r2SCAN meta-GGA predicts that In-doped CdTe (F-43m, 2.3×10²⁰ cm⁻³, 1.56% of Cd sites substituted) (periodic array of neutral dopants, at the undoped r2SCAN+rVV10 lattice, site symmetry -43m) (remark: not checked against measurements) has a mean In nearest-neighbour bond length of 2.878 Å, an In displacement from the substitutional site of 0.00 Å and a mean undoped-host bond length at the substitution site of 2.822 Å.